DFT results

| Crystal | Case | Functional | Remark | Quadrupole coupling C_Q of ¹⁷O [MHz] | Field-gradient asymmetry η |
|---|---|---|---|---|---|
| amorphous InGaZnO4 of low density (5.53 g/cm³) | O atom (bonded to 1 In, 1 Ga and 1 Zn; 3.83 Å from the defect) at interstitial H (charge -1; as a hydroxyl; nearest metals Ga at 2.6 Å, Ga at 2.7 Å, Zn at 2.8 Å, In at 2.9 Å and In at 3.0 Å) | DFT (r2SCAN) | such values missed their lab check; a learned potential made the glass; metals trap two of the electrons, and in HSE06 such forms are almost never as stable as charge +1; includes a lasting rearrangement of the glass | 4.87 | 0.32 |